Simulation summary

At the PET-OMat-S (machine-learned potential) level, monoclinic Pd2PtFe2Mn (space group C2/m) shows a lowest optical phonon frequency at Γ (imaginary shown as negative) of 88.97 cm⁻¹. At the HSE level, tetragonal GaRh5P (space group P4/mmm) shows a lowest optical phonon frequency at Γ (imaginary shown as negative) of 104.5 cm⁻¹. At the LDA level, CrFeIr2 (space group Pmmm) shows a lowest optical phonon frequency at Γ (imaginary shown as negative) of 113.7 cm⁻¹. At the GGA-PBEsol level, tetragonal Bi4Pt4Ti3 (space group I-42m) shows a lowest optical phonon frequency at Γ (imaginary shown as negative) of 63.51 cm⁻¹. At the PET-OMAD-S (machine-learned potential) level, Sc4Sb3Se (space group Cmmm) shows a lowest optical phonon frequency at Γ (imaginary shown as negative) of 62.80 cm⁻¹. At the PET-OMat-S (machine-learned potential) level, orthorhombic Al4Ni2NbTi (space group Pmm2) shows a lowest optical phonon frequency at Γ (imaginary shown as negative) of 70.31 cm⁻¹. At the MACE-MPA-0 (machine-learned potential) level, trigonal CdZnCu2La2 (space group P-3m1) shows a lowest optical phonon frequency at Γ (imaginary shown as negative) of 34.01 cm⁻¹. According to r²SCAN, hexagonal Cu2Ni7 (space group P-62m) (remark: doubtful) has a lowest optical phonon frequency at Γ (imaginary shown as negative) of 49.24 cm⁻¹. At the SevenNet-0 (machine-learned potential) level, tetragonal InSc2YC (space group P4/mmm) shows a lowest optical phonon frequency at Γ (imaginary shown as negative) of 70.28 cm⁻¹. At the SevenNet-l3i5 (machine-learned potential) level, CaBiSe2F (space group P4/nmm) shows a lowest optical phonon frequency at Γ (imaginary shown as negative) of 22.12 cm⁻¹. According to MACE-MPA-0 (machine-learned potential), rhombohedral Mn3PtCo4 (space group R3m) has a lowest optical phonon frequency at Γ (imaginary shown as negative) of 42.93 cm⁻¹. At the B3LYP level, LiLuNiSi (space group F-43m) shows a lowest optical phonon frequency at Γ (imaginary shown as negative) of 161.0 cm⁻¹. At the r2SCAN+D3(BJ) level, triclinic C16H22Br6F2As2Sn (space group P-1) shows a lowest optical phonon frequency at Γ (imaginary shown as negative) of 21.26 cm⁻¹, a mean high-frequency relative permittivity of 2.981 and a directionally averaged long-wavelength refractive index of 1.726. At the PET-OMat-S (machine-learned potential) level, trigonal Sn2Au2CaSr (space group P-3m1) shows a lowest optical phonon frequency at Γ (imaginary shown as negative) of 27.68 cm⁻¹. At the GGA-PBEsol level, orthorhombic Sn4MgN5 (space group Immm) shows a lowest optical phonon frequency at Γ (imaginary shown as negative) of 72.21 cm⁻¹. At the MACE-MPA-0 (machine-learned potential) level, LuV2 (space group P6/mmm) (remark: doubtful: it relaxed to a cell whose proportions differ from the given one's by over 8%) shows a lowest optical phonon frequency at Γ (imaginary shown as negative) of -90.04 cm⁻¹. At the GGA-PBEsol level, trigonal InGeO3 (space group P-31m) shows a lowest optical phonon frequency at Γ (imaginary shown as negative) of 79.25 cm⁻¹, a mean high-frequency relative permittivity of 4.298 and a directionally averaged long-wavelength refractive index of 2.073. According to LDA, a two-dimensional crystal of CdBr2 (uniaxial ΔL/L_0 = +2% along the in-plane direction orthogonal to a shortest lattice vector) has a lowest optical phonon frequency at Γ (imaginary shown as negative) of 79.27 cm⁻¹. According to MACE-MPA-0 (machine-learned potential), tetragonal NiAg2Sr2O2Se2 (space group I4/mmm) has a lowest optical phonon frequency at Γ (imaginary shown as negative) of -101.7 cm⁻¹. At the GGA-PBEsol level, Au2CdSiSe4 (space group I-42m) shows a lowest optical phonon frequency at Γ (imaginary shown as negative) of -25.60 cm⁻¹. According to GGA-PBEsol, tetragonal AlPt2Ti (space group P4/mmm) ((001) in-plane biaxial strain of -3%) has a lowest optical phonon frequency at Γ (imaginary shown as negative) of 78.33 cm⁻¹. According to GGA-PBEsol, cubic AgLa2Si (space group Fm-3m) has a lowest optical phonon frequency at Γ (imaginary shown as negative) of 72.79 cm⁻¹. According to Stillinger-Weber (force field), rhombohedral Zn2Cd3SSe4 (space group R3m) has a lowest optical phonon frequency at Γ (imaginary shown as negative) of 42.01 cm⁻¹. At the GGA-PBEsol level, monoclinic WCuSe4 (space group P2/c) shows a lowest optical phonon frequency at Γ (imaginary shown as negative) of -78.30 cm⁻¹. According to rVV10, orthorhombic CH2ClI (space group Pna2_1) (under 4 GPa) has a lowest optical phonon frequency at Γ (imaginary shown as negative) of 20.53 cm⁻¹. According to PET-OMAD-S (machine-learned potential), monoclinic HgAg2SiS3Te (space group Cm) has a lowest optical phonon frequency at Γ (imaginary shown as negative) of 29.94 cm⁻¹. According to GGA-PBEsol, Mn2GeSn (space group P4/mmm) (remark: not the ground state) has a lowest optical phonon frequency at Γ (imaginary shown as negative) of -240.1 cm⁻¹. At the MACE-MPA-0 (machine-learned potential) level, monoclinic SnMg5STeSe4 (space group Cm) shows a lowest optical phonon frequency at Γ (imaginary shown as negative) of -36.22 cm⁻¹. Experimentally, unstrained Y2Si2O7 (phase not stated) has a refractive index of 1.731 (at 589 nm, least principal value). At the r²SCAN level, alpha-Y2Si2O7 (ε_[001] = -1%, uniaxial) shows a lowest optical phonon frequency at Γ (imaginary shown as negative) of 55.45 cm⁻¹, a mean high-frequency relative permittivity of 3.291 and a directionally averaged long-wavelength refractive index of 1.814. According to GGA-PBEsol, Pt16BiP (space group C2/m) has a lowest optical phonon frequency at Γ (imaginary shown as negative) of -178.9 cm⁻¹. According to B3LYP, rhombohedral ScAuO2 (space group R-3m) has a lowest optical phonon frequency at Γ (imaginary shown as negative) of 114.2 cm⁻¹. At the GGA-PBEsol level, Hf2CSe MAX phase shows a lowest optical phonon frequency at Γ (imaginary shown as negative) of 74.79 cm⁻¹.